Q: What does DFT (PBEsol) give for a sheet of LuTaS2Se2 (-0.5% biaxial strain in its plane) (remark: doubtful)?
A: The work function is 5.7 eV.